Calculated properties

compound, space group, system, theory, remark, result
monoclinic indium gallium arsenide In₂Ga₃As₅, C2, -, DFT-r2SCAN, -, directional harmonic mean hole mass ⟨1/mh*⟩⁻¹ 0.082 m0
rhombohedral Al₂GaB₂N₅, R3m, -, DFT-HSE06, -, theoretical largest energy gap near the Fermi level 3.973 eV; theoretical E_LUMO − E_HOMO 3.973 eV
wolframite-type ScNbO4, P2/c, -, DFT-PBEsol, -, formation energy -3.20 eV/atom
orthorhombic iridium nickel silicide IrNiSi₂, Pmc2₁, -, PET-OMat-S (machine-learned potential), -, B0 186 GPa
WCrO4, P-421m, "neutral Li interstitial, 24-atom cell", DFT-r2SCAN, -, total spin magnetic moment of the cell 0.901 μB; highest spin moment of any atom 2.199 μB
tetragonal hafnium zirconium carbide HfZrC₂, P4/mmm, "(110) face, 4.6 Å film", rev-vdW-DF2, doubtful, workfunction 3.18 eV
SnGeTe2, Pm, -, PET-OMAD-S (machine-learned potential), -, volume per atom 28.9 A^3/atom
K3TaSb2O9, P-3m1, "neutral O vacancy (next to 1 Sb and 1 Ta), 30-atom cell", DFT (LDA), -, theoretical largest energy gap near the Fermi level 0.732 eV; theoretical E_LUMO − E_HOMO 0.732 eV